r²SCAN+rVV10 run on MgHgTe2 (magnesium mercury telluride) in C2/c finished: hole effective mass mh* at 15° from the (100) normal = 0.48 m0, hole mass along the b-axis = 0.61 m0, mh* (15° from c) = 2.1 m0
r²SCAN+U run on FeCmO3 in Pnma finished: hole mass along the b-axis = 4.2 m0, hole effective mass along [001] = 5.7 m0, hole effective mass along the a axis = 7.3 m0
r²SCAN+rVV10 run on AgGaCl4 (silver gallium chloride) in P-42c finished: hole effective mass in the ab plane = 6.0 m0, hole effective mass along [001] = 14 m0
r²SCAN+rVV10 run on Sr6As3N in P2_1/c finished: effective mass of holes at 2° to the ab-plane normal = 1.5 m0, hole mass along the b-axis = 2.9 m0, hole effective mass at 2° from the a axis = 3.4 m0
r²SCAN run on NaBaZr2F11 (sodium barium zirconium fluoride) in I4_1/a finished: hole effective mass in the ab plane = 23 m0, hole effective mass along [001] = 19 m0
r²SCAN run on SrNp(PO4)2 in Cmce finished: hole effective mass along the a axis = 24 m0
r²SCAN+U run on CrSbO4 in P2_1/c finished: hole effective mass along [001] = 3.4 m0, hole mass along the b-axis = 15 m0
r²SCAN+rVV10 run on C10H10F6N2Ti in Ibam finished: hole effective mass along the a axis = 15 m0